{"formula": "a-SnO2–SiO2–WO3 (67 mol% SnO2, 25 mol% SiO2, 8 mol% WO3)", "xc": "r²SCAN+rVV10", "remark": "a learned potential made the glass", "phonon heat capacity C_v(100 K) in the harmonic approximation [J/g·K]": 0.167, "phonon heat capacity C_v(150 K) in the harmonic approximation [J/g·K]": 0.249, "phonon heat capacity C_v(200 K) in the harmonic approximation [J/g·K]": 0.314, "phonon heat capacity C_v(250 K) in the harmonic approximation [J/g·K]": 0.365, "phonon heat capacity C_v(300 K) in the harmonic approximation [J/g·K]": 0.404, "phonon heat capacity C_v(400 K) in the harmonic approximation [J/g·K]": 0.458}
{"formula": "a-Si0.84B0.1Ba0.06O0.45N0.96", "xc": "r²SCAN+rVV10", "remark": "a learned potential made the glass", "phonon heat capacity C_v(100 K) in the harmonic approximation [J/g·K]": 0.184, "phonon heat capacity C_v(150 K) in the harmonic approximation [J/g·K]": 0.317, "phonon heat capacity C_v(200 K) in the harmonic approximation [J/g·K]": 0.439, "phonon heat capacity C_v(250 K) in the harmonic approximation [J/g·K]": 0.545, "phonon heat capacity C_v(300 K) in the harmonic approximation [J/g·K]": 0.636, "phonon heat capacity C_v(400 K) in the harmonic approximation [J/g·K]": 0.773}